SbSO4Cl [No. 11] (element: Sb) was studied in r2SCAN meta-GGA, where its site-to-site spread in ¹²¹Sb Mössbauer isomer shift (max − min) equals 0.00 mm/s and its ¹²¹Sb Mössbauer quadrupole coupling equals 16.79 mm/s.